First-principles data

r2SCAN+rVV10 gives the (001) YNiO₃ surface in Pnma (7.7 Å thick) a VBM depth below vacuum of 5.91 eV.

DFT (LDA) gives the (100) surface of Hg2As3Br in C2/c (8.0 Å film) a VBM depth below vacuum of 5.51 eV.

HSE12s predicts that a neutral missing arsenic atom in a sheet of SiAsS (cell size N_atoms = 36) has a VBM depth below vacuum of 5.32 eV.

r2SCAN+D3(BJ) gives the (10-11) MgZn₂N₂ surface in P-3m1 (7.7 Å thick) a VBM depth below vacuum of 4.04 eV.

DFT-r2SCAN predicts that the (100) ordered Cd₀.₂Zn₀.₈O surface in I-4 (14.7 Å thick) has a VBM depth below vacuum of 6.04 eV.

r2SCAN+rVV10 gives the (100) ordered PbSe₀.₄Te₀.₆ surface in Immm (6.7 Å thick) (remark: doubtful: the cells may differ in a second way, such as a distortion that only some of them made, so their differences needn't come from the stated change) a VBM depth below vacuum of 4.71 eV.

HISS gives the (11-20) LaMnSbO₆ surface in P312 (5.1 Å thick) a VBM depth below vacuum of 8.54 eV.

HISS predicts that the (11-20) surface of InMnVF6 in P312 (5.5 Å film) has a VBM depth below vacuum of 6.93 eV.